Simulation summary

rev-vdW-DF2 run on Ru(cyclo[C(CHCH3)CHCHCHCHCH])/Ru(0001) finished: shortest bond from adsorbate Ru to surface Ru = 2.37 Å, shortest bond from adsorbate C to surface Ru = 2.16 Å, Ru-C bond length within the adsorbate = 2.10 Å, longest C-C bond length within the adsorbate = 1.52 Å